With HSE06, we obtain for Sc3LuO6 (space group R-3) an onset of strong absorption (10 per μm) of 6.315 eV, a reflectance at 589 nm of 9.913 %, a refractive index at 589 nm of 1.919, an extinction coefficient at 589 nm of 0.000, a refractive index at 193 nm of 2.626 and an extinction coefficient at 193 nm of 0.234.

Calculations on Ta2Pd3S8 (space group P-3m1) with rVV10 yield a calculated smallest direct gap of 1.180 eV.

Calculations on PaAsTe (space group P4/nmm) with SevenNet-l3i5 (machine-learned potential) yield an elastic constant C44 of 31.30 GPa, a Poisson's ratio (Hill average) of 0.319, a longitudinal speed of sound in a polycrystal of 3.402 km/s, a transverse speed of sound in a polycrystal of 1.753 km/s and an elastic Debye temperature of 198.2 K.

With TASK, we obtain for ZnTe (space group P6422) (-1% biaxial strain in the (10-10) plane) (remark: doubtful) a mean electron mass of 0.11 electron masses. Experimentally, unstrained ZnTe (F-43m) has an electron mass of 0.12 m_e (average weighted mass).